Computed values

Task: estimate the r2SCAN+D3(BJ) result for Sn<sub>2</sub>GeSe<sub>6</sub> (space group #162) (+2.4% biaxial strain in the (0001) plane) (remark: without LO-TO splitting).
Answer: highest Γ-point phonon frequency 257 1/cm

Q: What does Stillinger-Weber (force field) give for Hg2ZnTe3 (space group Imm2) (+1.5% biaxial strain in the (010) plane) (remark: without LO-TO splitting)?
A: The highest Γ-point phonon frequency is 255 1/cm.